Calculated properties

According to PBEsol, Ta migration in bulk Ru (remark: the same calculation in r2SCAN missed its lab check) has a relative energy of substitutional Ta, referenced to the most stable Ta state there of 0.00 eV and an energy difference between the substitutional Ta–vacancy pair on Ru sites and the most stable state of Ta there of 2.92 eV.